Simulation summary

With r2SCAN meta-GGA, we obtain for a Ga atom (neighbours O at 1.84, 1.86, 1.87 and 1.88 Å; nearest metal Zn at 2.97 Å; 4.47 Å from the defect) at an O vacancy (charge +1; the missing O was bonded to 1 Ga and 2 Zn; nearest metals Ga at 1.6 Å, Zn at 2.0 Å, Zn at 2.4 Å, Ga at 2.7 Å and Ga at 2.7 Å) in amorphous InGaZnO4 quenched at 270 K/ps (remark: a learned potential made the glass; this form is never the stable one in HSE06) a local s spin magnetization inside the PAW sphere of 0.004 electrons, a p-orbital spin population in the atom's PAW sphere of 0.004 electrons and a d contribution to the atomic spin moment inside the PAW sphere of 0.001 electrons.